Formula	Space group	Case	Method	Smallest eigenvalue of the on-site force-constant matrix of Li [eV/Å²]	on-site force constant of Li along the intermediate principal axis [eV/Å²]	on-site spring constant k$_{max}$ of lithium in the direction of greatest stiffness [eV/Å²]
rutile SnO2	P42/mnm	interstitial Li, charge +1	r²SCAN	3.5	11.9	11.9